Simulation summary

| Compound | Case | Method | Remark | Bader net charge on the adsorbed molecule or its fragments [e] | Work function change upon adsorption [eV] | Unsigned net spin moment of the adsorbate by Hirshfeld population analysis [Bohr magnetons] |
|---|---|---|---|---|---|---|
| RuO4 adsorbed on bare NiSi(010), in the setting Pnma, whose b is the shortest axis | coverage 0.89 per nm², intact | r²SCAN+rVV10 | partly dissociated, with a bond stretched by over 18%; the thin slab distorts; the surface is metastable, as it has a lower form; at best metastable, as a reacted form is lower in r2SCAN+rVV10 | -3.52 | 0.82 | 0.99 |